Computed values

- UOs2 (#194): HSE06 hybrid DFT mean density of states in a window of roughly ±0.4 eV centred on E_F 1.049 states/eV per atom
- BaCuSn (P4/nmm): PET-OMAD-S (machine-learned potential) (remark: without LO-TO splitting) maximum zone-center phonon frequency (no LO-TO splitting) 152 cm^-1
- ScAg2Zn(110) surface (#63), 10.2 Å film: SG4 (remark: doubtful: it includes the strain energy of another functional's geometry) surface formation energy 1.2 J/m2
- NaLi2AsO4 (Pmn21), (010) surface, 10.4 Å film: HISS calculated E_g^dir 6.860 eV
- Ni2In2Bi (#156), Si_Bi defect, 1 in 6: DFT (PBEsol) (remark: doubtful) ΔE_sub -0.7 eV
- TiPt2SSe5 (#156): optB88-vdW mean density of states in a window of roughly ±0.4 eV centred on E_F 0.233 states/eV per atom
- Ti4AlGeN2 (P-6m2), (11-20) surface, 4.5 Å film: r2SCAN meta-GGA surface formation energy 2.2 J/m2
- Hf5CdSi4 (#1), close pair: r2SCAN meta-GGA (remark: doubtful) defect pairing energy (negative when pairing is favourable) 1.486 eV
- ordered Hf1.5Zr0.5CN (#12): HSE06 hybrid DFT mean density of states in a window of roughly ±0.4 eV centred on E_F 0.188 states/eV per atom
- VO2(R), La_V defect, 1 in 8: HSE06 hybrid DFT (remark: doubtful: it includes the strain energy of another functional's geometry) ΔE_sub -2.0 eV
- PbSn2S2Se(110) surface (#36), 5.7 Å film: GW (G0W0@r²SCAN) calculated energy band gap 3.0 eV
- GeBi2S2Te2 (#160), sheet, 2 layers: DFT-LDA cleaving energy 0.5 J/m2
- α-Zn3P2, W_Zn defect (site 1 of 3), 1 in 24: SCAN+rVV10 (remark: doubtful: it includes the strain energy of another functional's geometry) ΔE_sub 2.6 eV
- Mg2GeSe4 (#227): PET-MAD-S 1.6 (machine-learned potential) modulus of rigidity (Hill average) 30.68 GPa, modulus of elasticity (Hill average) 78.58 GPa, elastic constant C11 87.73 GPa, elastic constant C12 45.75 GPa, elastic constant C44 39.56 GPa, highest Γ-point phonon frequency of the simulation cell 319.3 cm^-1
- CuGa2Te4 (P-42m), neutral Ga-on-Cu antisite, 28-atom cell, from the pure elements: HSE06 hybrid DFT (remark: doubtful: it includes the strain energy of another functional's geometry) formation enthalpy -1.4 eV
- hP12-WB2 (P63/mmc): rMS-RPBEl mean density of states in a window of roughly ±0.4 eV centred on E_F 0.265 states/eV per atom
- Nb4Mo3Rh (#47), W_Nb defect (next to 4 Mo and 4 Rh), 1 in 16: r²SCAN+SOC mean density of states in a window of roughly ±0.4 eV centred on E_F 0.646 states/eV per atom
- Cr (#229), Ga_Cr defect, 1 in 32: r2SCAN meta-GGA ΔE_sub 0.0 eV
- Mn5FeCo4(110) surface (#123), 7.9 Å film: optPBE-vdW calculated energy band gap 0.0 eV
- La3Pt2In3 (#189), Gd_La defect, 1 in 9: HSE06 hybrid DFT mean density of states in a window of roughly ±0.4 eV centred on E_F 0.512 states/eV per atom, spin polarization P close to the Fermi level -0.80 %, net spin magnetization integrated over the cell 7.329 μB, maximum local spin moment 7.134 μB
- Na3Ba3PBi2 (P31m), neutral Ba vacancy, 27-atom cell, from the pure elements: DFT (PBEsol) formation enthalpy 3.5 eV
- AuBi2Te (R-3m): DFT (PBEsol) (remark: doubtful: it relaxed to a cell whose proportions differ from the given one's by over 8%) volume per atom 28 Å3/atom
- TaFe4Zn (#216): r2SCAN meta-GGA mean density of states in a window of roughly ±0.4 eV centred on E_F 0.634 states/eV per atom, spin polarization P close to the Fermi level -8.58 %, maximum local spin moment 2.216 μB
- Sb2S2Te (R3m), sheet, 2 layers: r²SCAN+D3(BJ) cleaving energy 0.4 J/m2